{"formula": "Zn13CrO14", "sg": "P1, No. 1", "xc": "DFT-PBEsol", "theoretical band-gap energy [eV]": 0.0}
{"formula": "NiAlIO6", "sg": "P42nm, No. 102", "xc": "DFT (r2SCAN)", "formation energy [eV per atom]": -1.4}
{"formula": "TlGeCl3", "sg": "Pna21", "xc": "r2SCAN+rVV10", "magnetic moment per atom [Bohr magnetons per atom]": 0.0}
{"formula": "Ta2Nb3Te4 (10-1)", "sg": "C2/m, No. 12", "xc": "DFT (r2SCAN)", "surface formation energy [J/m²]": 0.3}
{"formula": "cadmium hafnate (CdHfO3)", "sg": "R-3, No. 148", "xc": "DFT (r2SCAN)", "theoretical density [g/cm³]": 8.57, "energy relative to the most stable decomposition products [meV atom⁻¹]": 25, "cohesive energy of the solid [eV per atom]": 5.95}
{"formula": "MgAl2ZrN4", "sg": "R-3m, No. 166", "xc": "DFT (r2SCAN)", "shear modulus G [GPa]": 111, "E [GPa]": 278}
{"formula": "Ta4CN3", "sg": "C2", "xc": "DFT (r2SCAN)", "shear modulus G [GPa]": 232, "E [GPa]": 568}
{"formula": "rhombohedral dysprosium oxyfluoride", "xc": "DFT (r2SCAN)", "bulk modulus B_0 [GPa]": 154}
{"formula": "KWO3F", "sg": "P21/m", "xc": "DD-r2SCANH with spin-orbit coupling", "energy by which the lowest direct gap exceeds the band gap with the DD-r2SCANH functional [eV]": 0.00}
{"formula": "ZrMo2O6", "sg": "P21/c", "xc": "DFT (r2SCAN)", "V/N [Å³ per atom]": 12}
{"formula": "Ga4Ir5SiO20", "sg": "Cmmm, No. 65", "xc": "DFT (r2SCAN)", "formation energy [eV per atom]": -1.4}
{"formula": "SrY2Al8C8", "sg": "P2/m, No. 10", "xc": "DFT (r2SCAN)", "bulk modulus B_0 [GPa]": 119}